At the r²SCAN+rVV10//rev-vdW-DF2 level, the reaction TaCl5* → TaCl4* + Cl* on Si-terminated TaSi2(10-12) precovered with 6.5 CH3 per nm² (1.53 nm² cell) (remark: the same calculation in rev-vdW-DF2 missed its lab check on clean surfaces' barriers; the surface itself rearranges; the layer rearranges into a higher form than its reference, and a lower one may exist; getting through the layer probably has a higher barrier; no saddle, and the path may rise further) shows a top of the proposed energy profile, referenced to the adsorbed reactant of 0.69 eV and a barrier along the proposed path, relative to the gas-phase reactant of -0.07 eV.